Calculated properties

| compound | symmetry | system | functional | remark | result |
|---|---|---|---|---|---|
| CoMnB<sub>2</sub> | Pmc2<sub>1</sub>, No. 26 | at 4 GPa | LDA | - | density of states within about 0.2 eV of the Fermi level 0.929 states/eV per atom; spin polarisation near the Fermi level 10.06 %; largest spin moment on one atom 0.653 μB |
| RuRhCo6 | Pmm2 | - | r2SCAN | - | density of states within about 0.2 eV of the Fermi level 0.949 states/eV per atom; spin polarisation near the Fermi level -33.00 %; largest spin moment on one atom 1.894 μB |
| V<sub>5</sub>W<sub>4</sub>Nb | P4/mmm, No. 123 | - | HSE06 | doubtful | density of states within about 0.2 eV of the Fermi level 0.817 states/eV per atom |
| Y2TaNbSn2 | P-4m2 | +4.5% shear strain between [110] and [001] | r2SCAN+SOC | - | density of states within about 0.2 eV of the Fermi level 0.963 states/eV per atom; energy relative to the unstrained cell 7.652 meV/atom; shear stress 2.289 GPa |
| CoY<sub>3</sub> | Cmcm, No. 63 | at 6 GPa | SG4 | - | density of states within about 0.2 eV of the Fermi level 1.212 states/eV per atom |
| Hf<sub>2</sub>CS | P6<sub>3</sub>/mmc, No. 194 | in the Hf<sub>2</sub>CSe lattice | OFR2 | - | density of states within about 0.2 eV of the Fermi level 0.185 states/eV per atom |
| Rh<sub>3</sub>Co<sub>2</sub>Ru<sub>3</sub> | Pmm2, No. 25 | - | r2SCAN | - | density of states within about 0.2 eV of the Fermi level 1.062 states/eV per atom; spin polarisation near the Fermi level 2.87 %; largest spin moment on one atom 1.940 μB |
| Ti<sub>5</sub>Si | P-62m, No. 189 | at 5 GPa | LAK | - | density of states within about 0.2 eV of the Fermi level 0.945 states/eV per atom |
| IrCaO<sub>3</sub> | P6<sub>3</sub>22, No. 182 | (0001) in-plane biaxial strain of +1.5%, no out-of-plane cell relaxation | HSE06 | - | density of states within about 0.2 eV of the Fermi level 0.393 states/eV per atom; energy relative to the unstrained cell 4.265 meV/atom; mean in-plane stress, positive in tension 3.247 GPa |
| MoSiO<sub>2</sub> | P3m1, No. 156 | - | rev-vdW-DF2 | - | density of states within about 0.2 eV of the Fermi level 0.367 states/eV per atom; mean Fermi velocity 5.290 10⁵ m/s |
| GaCuMg<sub>4</sub> | I422, No. 97 | (110) in-plane biaxial strain of +2.4% | LDA | - | density of states within about 0.2 eV of the Fermi level 0.353 states/eV per atom |
| Fe<sub>2</sub>LaSrO<sub>5</sub> | P4/mmm, No. 123 | - | PBEsol+SOC | - | density of states within about 0.2 eV of the Fermi level 0.453 states/eV per atom; largest spin moment on one atom 3.237 μB; largest orbital moment on one atom, in size 0.039 μB |
| Pd5Ag | C2/m | - | HSE06 | - | density of states within about 0.2 eV of the Fermi level 1.121 states/eV per atom |
| Co4PdRu3 | P-6m2 | - | PBEsol | not the ground state | density of states within about 0.2 eV of the Fermi level 1.220 states/eV per atom; spin polarisation near the Fermi level 3.72 %; largest spin moment on one atom 1.506 μB |
| K<sub>2</sub>N<sub>2</sub>Cl | C2/m, No. 12 | +2.25% [100] uniaxial strain | PBEsol | - | density of states within about 0.2 eV of the Fermi level 0.544 states/eV per atom; energy relative to the unstrained cell 0.705 meV/atom; uniaxial stress, positive in tension 0.455 GPa |
| Al<sub>6</sub>Cu<sub>2</sub>CoRu | P3m1, No. 156 | - | SG4 | - | density of states within about 0.2 eV of the Fermi level 0.344 states/eV per atom |